Computed values

compound; symmetry; system; functional; remark; result
Mo3Se5S; -; atomically thin sheet; PW91; doubtful; conduction band minimum below the vacuum level 4.2 eV
Hg2ZnSTe2 (010); Imm2; 6.6 Å film; PBE+D3; doubtful: it includes the strain energy of another functional's geometry; specific surface energy 0.4 J/m2
HfZrSiGeO8; Pm; -; MACE-MPA-0 (machine-learned potential); -; "G_VRH 54.61 GPa; Young's modulus E in the Hill approximation 142.4 GPa; highest Γ-point phonon frequency of the simulation cell 883.8 cm-1; HfZrSi2O8–HfZrGe2O8 mixing energy (Pm endmembers as reference) 12.66 meV per atom; Poisson's ratio (Voigt–Reuss–Hill average) 0.304; polycrystalline P-wave velocity 5.656 km s⁻¹"
Li2ScAg2 (110); C2/m; 10.4 Å film; revPBE; -; density of states within about 0.2 eV of the Fermi energy 0.556 states/eV per atom
indium monosulfide (InS); -; I_S center in a sheet, 1 in 18; PET-OMat-S (machine-learned potential); -; ΔE_sub 0.6 eV
arsenic tritelluride (As2Te3); C2/m; atomically thin sheet, 3 layers; PBE+D3(BJ); -; conduction-band effective mass 0.07 mₑ
RuNiSi; P-62m; (10-10) surface, 5.8 Å film; DFT (PBEsol); -; specific surface energy 2.4 J/m2
Hf2CN; P-3m1; V_Hf^0 center, 36-atom cell, from the pure elements; BLYP; doubtful: it includes the strain energy of another functional's geometry; defect formation energy 4.9 eV
ordered InAs0.75Sb0.25; R3m; -; DFT (PBEsol); -; "unit-cell edge length a 4.383 angstrom; cell parameter along the c axis 42.99 angstrom"
alpha-TiNI; Pmmn; Se substituting for I, 1 in 8; PBE+D3(BJ); -; calculated electronic gap between occupied and empty levels 0.000 eV
BaSrPt2As2; P-3m1; V_Ba^0 center, 24-atom cell, from the pure elements; DFT (PBEsol); -; defect formation energy 4.0 eV
CuPt-ordered InGaP2; R3m; -; r2SCAN meta-GGA; -; mean atomic volume 23 Å^3/atom
NbWS3Se; P3m1; As_S center (site 3 of 3), 16.7% As; optB86b-vdW; doubtful; density of states within about 0.4 eV of the Fermi energy 0.578 states/eV per atom
Te4TiGeO12; P-1; -; SevenNet-0 (machine-learned potential); -; E_form -1.5 eV per atom
GeSb2Se4; R3m; sheet, 1 layer; optB88-vdW; doubtful; conduction band minimum below the vacuum level 5.0 eV
Ti4GeSi7; C2; -; DFT (PBEsol); -; "unit-cell edge length a 4.791 angstrom; unit-cell parameter b 8.206 angstrom; cell parameter along the c axis 8.537 angstrom; lattice angle β of the conventional cell 90.02 deg"